Computed values

r²SCAN gives In-vacancy-assisted migration of In-site Si in bixbyite diindium trioxide (Ia3̄) (path: the lowest for long-range travel, charge -2) (remark: a rival form or path lies close; it may have changed its form; not checked against measurements) a lowest migration barrier over all orientations under +2% biaxial strain in the (001) plane of 2.155 eV.